Computed values

Task: estimate the r²SCAN result for Sr2MgNi4Ge3 in P-4m2, tetragonal.
Answer: g(EF) 0.65 per eV per atom